| compound | symmetry | case | functional | cell volume per atom [Å³/atom] |
|---|---|---|---|---|
| Hf₂Zr₅N₇ | R3̄m | -1.5% biaxial strain in the (0001) plane | GGA-PBE | 11.8 |
| CdHgCl4 | P-4m2 | - | PET-OMat-S+D3(BJ) (machine-learned potential) | 26.3 |
| PbZnSiSe₄ | I4̄ | - | r²SCAN | 29.0 |
| O3-sodium cobalt oxide | - | - | r²SCAN | 9.3 |